Calculated properties

TPSS run on KNi2PBr in No. 107, P = 3 GPa finished: density of states within about 0.2 eV of the Fermi energy = 0.662 states/eV per atom
DFT (PBE) run on MgAgCu in No. 74 (remark: doubtful: the cell isn't fully relaxed) finished: density of states within about 0.2 eV of the Fermi energy = 0.391 states/eV per atom